Computed values

Task: estimate the r2SCAN result for monoclinic Rb<sub>6</sub>AlSb<sub>3</sub> [P2<sub>1</sub>/m, monoclinic] (temperature: 300, carriers: electrons, doping: 19).
Answer: best-to-worst-axis S²σ ratio at 300 K from AMSET, at the electron concentration that maximizes the best-axis S²σ 2.6, peak n-type ZT at 300 K with an assumed lattice thermal conductivity 0.13, electron deformation potential 1.5 eV and high-frequency dielectric constant ε<sub>∞</sub> used in the AMSET calculation 6.1

Task: estimate the r2SCAN+rVV10 result for Ga2Te5 [I4/m].
Answer: a-axis lattice thermal conductivity at 300 K (r2SCAN, phonon BTE) 2.54 W/(m K), lattice thermal conductivity along the b axis at 300 K (BTE, r2SCAN) 2.54 W/(m K), lattice thermal conductivity κ<sub>L</sub> in the c direction at 300 K from the phonon BTE with the r2SCAN functional 4.27 W/(m K), Λ at κ<sub>cum</sub>/κ<sub>L</sub> = 0.5 (r2SCAN phonon BTE, 300 K) 55.8 nm, average lattice thermal conductivity κ<sub>L</sub> at 300 K without isotope scattering (Boltzmann transport equation, r2SCAN) 3.17 W/(m K) and proportion of heat-carrying phonon scattering due to four-phonon interactions in an r2SCAN BTE calculation at 300 K 7.3 %

Q: What does r2SCAN give for tetragonal TaMn<sub>2</sub>Pd<sub>9</sub> [P4/mmm, tetragonal]?
A: The density is 11.52 g/cm³, the energy relative to the most stable decomposition products is 16 meV per atom, the cohesive energy of the solid is 4.71 eV atom⁻¹ and the DOS(E<sub>F</sub>) is 0.51 per eV per atom.

Q: What does r2SCAN give for rhombohedral InGeTe<sub>3</sub>(10-17) surface [R-3, rhombohedral]?
A: The surface energy is 0.13 J/m^2.

Q: What does Boltzmann equation in r2SCAN+rVV10 give for monoclinic ordered Cd<sub>0.5</sub>Zn<sub>0.5</sub>Te<sub>0.25</sub>S<sub>0.75</sub> [C2, monoclinic]?
A: The coherence fraction κ<sub>C</sub>/(κ<sub>P</sub> + κ<sub>C</sub>) at 300 K from r2SCAN BTE calculations is 1.01 %, the r2SCAN Boltzmann-transport lattice thermal conductivity anisotropy (highest/lowest direction) at 300 K is 1.11, the r2SCAN BTE phonon thermal conductivity κ<sub>ph</sub> in the direction of poorest heat conduction at 300 K is 6.26 W/(m K), the mean relative phonon linewidth at 300 K (BTE, r2SCAN) is 1.14 % and the κ<sub>l</sub>,avg (300 K, phonon BTE, r2SCAN) is 6.52 W/(m K).

Task: estimate the r2SCAN+rVV10 result for Fe7Co [Im-3m].
Answer: imaginary part of the interband dielectric function averaged over 800–2500 nm 21.2, spectrally averaged (700–1350 nm) volume-normalised absorption of a small nanosphere in water 6.1 μm² per μm³ and spectrally averaged (400–700 nm) volume-normalised absorption of a small nanosphere in water 14.5 μm² per μm³

Task: estimate the G0W0 from r2SCAN (with r2SCAN's spin-orbit coupling added) result for Ga4GeSb2Te [I-4].
Answer: calculated lowest direct energy gap at the G0W0 level including spin–orbit interaction 0.80 eV and calculated offset of the smallest direct gap above the band gap in G0W0 with SOC 0.00 eV

Task: estimate the r2SCAN result for monoclinic MgGa<sub>2</sub>S<sub>4</sub> [C2/c, monoclinic].
Answer: modulus of rigidity 29 GPa and Young's modulus of elasticity 71 GPa

Task: estimate the r2SCAN+rVV10 result for tetragonal InSn<sub>2</sub>Br<sub>5</sub>(110) surface [I4/mcm, tetragonal].
Answer: surface energy 0.25 J/m^2

Q: What does HSE06+D3 give for trigonal Tl<sub>2</sub>Se [P-3m1, trigonal]?
A: The calculated band gap E<sub>g</sub> is 0.00 eV.

Q: What does Boltzmann equation in r2SCAN+rVV10 give for trigonal Zr<sub>3</sub>Te<sub>4</sub>S<sub>2</sub> [P3m1, trigonal] (remark: without scattering by electrons; metallic, and in good metals electrons carry most of the heat; the lattice part leaves out scattering by electrons, so may be too high)?
A: The r2SCAN Boltzmann-transport lattice thermal conductivity anisotropy (highest/lowest direction) at 300 K is 14.63 and the smallest principal value of the lattice thermal conductivity tensor at 300 K from r²SCAN with van der Waals interactions is 0.73 W/(m K).

Q: What does HSE06 give for tetragonal ZnIn<sub>2</sub>SnP<sub>4</sub> [I-42m, tetragonal] (temperature: 300)?
A: The lattice thermal cond. κ<sub>latt</sub> ∥ c (T = 300 K, HSE06, Boltzmann eq.) is 39.72 W/(m K).

Task: estimate the r2SCAN+rVV10 result for orthorhombic ScSbS<sub>3</sub> [Pnma, orthorhombic].
Answer: density 3.80 g/cm³, energy relative to the most stable decomposition products 1 meV per atom and cohesive energy of the solid 4.50 eV atom⁻¹

Task: estimate the an independent-particle absorption spectrum (r2SCAN, shifted to HSE06's gap) result for monoclinic Bi<sub>3</sub>SbTe<sub>6</sub> [P2<sub>1</sub>/m, monoclinic].
Answer: calculated energy of the absorption threshold above the fundamental gap 0.13 eV, birefringence value (Δn) at λ = 589 nm 0.709 and refractive index at 589 nm 5.33

Q: What does r2SCAN give for hexagonal Hf<sub>2</sub>CP [P6<sub>3</sub>/mmc, hexagonal]?
A: The modulus of rigidity is 138 GPa and the Young's modulus of elasticity is 334 GPa.

Task: estimate the HSE06 result for monoclinic Na<sub>2</sub>ZnSnO<sub>4</sub> [P2/m, monoclinic].
Answer: calculated minimum direct energy gap 3.46 eV